r2SCAN+rVV10 gives a random alloy of CdSe0.25S0.75 (P6_3mc, No. 186) a formation enthalpy of -0.77 eV atom⁻¹.
r2SCAN on a learned potential's paths predicts that B migration by the vacancy mechanism in Mo2NiB2 (Immm) (path: the easiest that leads in all three directions) has an Em (3D) of 5.70 eV.
r2SCAN+U gives the (10-11) face of Sr3Cr2MoO9 (P-3m1, No. 164) (SrO-terminated, with CrO2, SrO and MoO2 beneath, from the bulk band edges) an electron affinity (EA) of 2.88 eV.
r2SCAN predicts that the (10-1) face of Na2LiAlF6 (P2_1/c, No. 14) (F-terminated, with F beneath) has a calculated surface gap of 7.06 eV.
r2SCAN predicts that the (10-11) face of rhodium metal (P6_3/mmc, No. 194) (Rh-terminated, with Rh and Rh beneath) has an avg. surface energy γs of 2.44 J/m² and a tensile surface stress averaged over both faces and all in-plane directions of 2.5 N/m.
HSE06 gives the (111) surface of Ba2InNbO6 (Fm-3m) (ending in half a plane of In over BaO3, from the bulk band edges) an electron affinity (EA) of -0.10 eV.
HSE06 gives the (01-11) face of Na2(NH3)2B12H12 (P-3m1, No. 164) (terminated by a half-occupied layer of H, with a half-occupied layer of H and H2B beneath, from the bulk band edges) an electron affinity (EA) of 1.37 eV.
r2SCAN with HSE06 band edges gives substitutional F on the S site in Ag2HgGeS4 (Pc, No. 7) (2a site (0.37, 0.33, 0.27), most favorable growth conditions for the defect) a defect formation energy at mid-gap of 0.40 eV.
r2SCAN predicts that the (001) face of Mn2Ni4GaAl (P4/mmm, No. 123) (terminated by a half-occupied layer of MnGa, with 2 Ni beneath) has a surface energy σ of 2.18 J/m².
r2SCAN gives a dilute Mg solute in DyTiGe (P4/nmm, No. 129) (remark: it replaces Ti) an enthalpy of solution at saturation of 0.72 eV and a volume change of 2.4 Å³ per solute atom.
HSE06 predicts that an O vacancy defect in Na3Cd2AsO6 (C2/m, No. 12) (Wyckoff site 4i, x = 0.29, y = 0, z = 0.7) (remark: further charges may be stable) has a (2+/1+) charge transition level above the VBM of 2.01 eV, a (2+/1+) charge transition level below the CBM of 0.96 eV, a (1+/0) charge transition level above the VBM of 2.05 eV and a donor ionization energy (1+/0) of 0.92 eV.
r2SCAN predicts that a neutral Tm vacancy defect in BaTm2O4 (Pnma, No. 62) (4c site (0.07, 0.25, 0.39), under Tm-rich conditions) has a formation enthalpy of 13.27 eV.
r2SCAN predicts that the (100) face of CsCl-type ErAu (Er-terminated, with Au beneath) has a vacuum work function of 3.48 eV.
r2SCAN+U predicts that the (110) face of GdMoO4 (I4_1/amd, No. 141) (terminated by a half-occupied layer of O, with a half-occupied layer of GdMo, a half-occupied layer of O and 2 O beneath) has a calculated surface gap of 0.89 eV.
r2SCAN predicts that the (102) face of B2CS (I-42d, No. 122) (B-terminated, with B2C2S2 beneath) has a surface energy σ of 1.80 J/m².
r2SCAN predicts that the (0001) face of GdZnGa (P6_3/mmc, No. 194) (Gd-terminated, with ZnGa beneath) has a vacuum work function of 3.02 eV.
r2SCAN with HSE06 band edges gives Mg on La's site in La2Zr2O7 (C2/m) an acceptor ionization energy (0/1−) of 1.25 eV and a (0/1−) charge transition level below the CBM of 4.38 eV.
r2SCAN predicts that a neutral Pd vacancy in L10 MnPd (P4/mmm) (Pd-rich) has an unrelaxed defect formation energy of 2.38 eV and a change in total magnetic moment of 0.0 μB.
r2SCAN gives the (100) face of rubidium tetrafluoroaluminate (P4/mbm, No. 127) (F-terminated, with RbAlF2 beneath) an E − E_VBM of occupied surface states of 0.36 eV, an unoccupied surface-state depth (Ec − Ess) of 0.61 eV and a tensile surface stress τ averaged over in-plane directions of 0.8 N/m.
r2SCAN with HSE06 band edges gives an O vacancy defect in Rb4ThMo4O16 (C2/c, No. 15) (8f site at (0.18, 0.29, 0.08), most favorable growth conditions for the defect) (remark: further charges may be stable) a defect formation energy at mid-gap of 0.61 eV.
r2SCAN with HSE06 band edges gives substitutional Si on the Al site in brownmillerite dicalcium aluminate (Wyckoff site 4b, x = 0.25, y = 0.57, z = 0.04, growth conditions minimizing the defect formation energy) a defect formation energy at mid-gap of -0.08 eV.
r2SCAN predicts that the (010) surface of Y3CuAl3 (C2/m) (ending in Y3CuAl3 over Y3CuAl3) has a surface energy σ of 1.39 J/m².
HSE06 gives the (10-17) face of MgHfN2 (R-3m, No. 166) (terminated by a half-occupied layer of Mg, with N beneath, from the bulk band edges) an ionisation energy of 4.18 eV.
HSE06 predicts that a random alloy of CdS0.25Te0.75 (P63mc) has a calculated E_gap of 1.47 eV.
r2SCAN predicts that a random alloy of La2SnZrO7 (Fd-3m, No. 227) has an enthalpy of mixing of 1.9 meV per atom, an alloy interaction parameter of 0.043 eV per shared site, a D_calc of 6.37 g/cc and an excess volume relative to Vegard's law of 0.1 %.
r2SCAN with HSE06 band edges predicts that F on O's site in BaZn3Sn4O12 (Im-3) (in the growth that favours it most) has a defect formation energy at mid-gap of -0.56 eV.
HSE06 predicts that the (10-1) face of barium indate (C2/c, No. 15) (In2O3-terminated, with Ba2O2 beneath, from the bulk band edges) has an ionisation energy of 6.20 eV.
r2SCAN gives the (312) face of Ba4SrF10 (I4/m, No. 87) (Ba4SrF10-terminated, with Ba4SrF10 beneath, from the bulk band edges) an electron affinity (EA) of -0.21 eV.
r2SCAN predicts that a dilute W solute in DyNi2Ga3 (P6/mmm) (remark: it replaces Ga; with a chemical potential of -0.51 eV for the replaced atom) has a solution energy relative to the elemental solute of 1.31 eV.
r2SCAN gives the (10-10) face of iridium trioxide (P6_322, No. 182) (terminated by a half-occupied layer of O, with IrO2 beneath) a tensile surface stress τ averaged over in-plane directions of -0.7 N/m.
r2SCAN with HSE06 band edges gives substitutional Zr on the Nd site in alpha-neodymium metaborate (remark: 4f levels left out) a (2−/3−) charge transition level above the VBM of 6.95 eV and a (2−/3−) charge transition level below the CBM of 0.43 eV.
r2SCAN gives Al and Mo on each other's sites in Mo5Al22 (Fdd2) (charge: 0) an antisite pair formation energy (nearby sites) of 1.68 eV.